Computed values

With HSE, we obtain for a CaIr2Sn2(110) slab (space group P4/nmm) (6.5-Å-thick slab) a computed band gap E_g of 0.0 eV. Calculations on neutral Cl on the Pb site in La2PbCl2 (space group P-3m1) (relative to the pure elements, supercell of 30 atoms) with rVV10 yield a formation enthalpy of -1.2 eV.